DFT results

According to DFT-HSE06, gallium at the zirconium position neighboring scandium at the zirconium position (Ga_Zr–Sc_Zr) in monoclinic ZrO2 in P21/c (charge -1, spin 1/2, about C1 symmetry, nucleus: Zr with 7 O at 2.05 to 2.29 Å, 4.75 Å from the atom with the most spin) (remark: this charge is never the stable one; the isotropic part is numerically unsure by about 3 MHz; the isotropic part lacks core polarization) has an A(⁹¹Zr) principal value (smallest in magnitude) of -0.04 MHz, an intermediate-magnitude principal value of the ⁹¹Zr hyperfine tensor of -0.10 MHz and a ⁹¹Zr principal hyperfine coupling constant of largest magnitude of -1.85 MHz.